Task: estimate the harmonic transition-state theory on r2SCAN+rVV10//rev-vdW-DF2 result for the reaction Rh(MeCp)(chd)* → Rh(cyclo[C(CH2)CHCHCHCH])(chd)* + H* on Rh(211) precovered with 7.9 O per nm² (1.78 nm² cell, chd: 1,3-cyclohexadiene) (remark: the same calculation in rev-vdW-DF2 missed its lab check on clean surfaces' barriers; the layer rearranges into a higher form than its reference, and a lower one may exist; the slab's lower magnetic state isn't used; may be too fast, as any rise to the separated fragments isn't counted).
Answer: log10 of the reactive sticking coefficient at 300 °C, neglecting site blocking by the layer 0.0

Task: estimate the harmonic transition-state theory on r2SCAN+rVV10//rev-vdW-DF2 result for the reaction MoCp(CO)2(NO)* → Mo(cyclo[CCHCHCHCH])(CO)2(NO)* + H* on Mo(110) precovered with 6.8 O per nm² (simulation cell of 1.75 nm² in the surface plane) (remark: the same calculation in rev-vdW-DF2 missed its lab check on clean surfaces' barriers; the barrier may be too high, as the path starts above the reactants' lowest state; may be too fast, as any rise to the separated fragments isn't counted).
Answer: log10 of the reactive sticking coefficient at 300 °C, neglecting site blocking by the layer 0.0